Simulation summary

* Sc4Si3 (I-43d, no. 220), neutral B_i defect, 28 atoms per supercell: MS0 density of states within about 0.4 eV of the Fermi energy 0.373 states/eV per atom
* Hf3AuCu2Zn3 (P31m, no. 157), Zr_Hf defect, site fraction 1/9: GGA-PBEsol density of states within about 0.4 eV of the Fermi energy 0.610 states/eV per atom
* Ni5Si (P-62m, no. 189): DFT-LDA density of states within about 0.4 eV of the Fermi energy 1.321 states/eV per atom
* Ba2Sr3Ga5Sn (P-6m2, no. 187), Sb_Sn defect, site fraction 1/4: HSE06 hybrid DFT (remark: doubtful) density of states within about 0.4 eV of the Fermi energy 0.220 states/eV per atom
* Sc2IrO6 (P42/mnm): HSE06 hybrid DFT density of states within about 0.4 eV of the Fermi energy 0.265 states/eV per atom
* Ru2NiCu (P4/mmm), neutral Ru-on-Cu antisite, 36-atom cell: HSE12s density of states within about 0.4 eV of the Fermi energy 0.806 states/eV per atom
* Au3Ag7 (P-1), In substituting for Au (next to 10 Ag and 2 Au), 1 in 9: r2SCAN meta-GGA density of states within about 0.4 eV of the Fermi energy 0.252 states/eV per atom
* La3Co2Ge4 (C2/m, no. 12), Bi_Ge defect (3-fold site), site fraction 1/12: GGA-PBEsol density of states within about 0.4 eV of the Fermi energy 0.718 states/eV per atom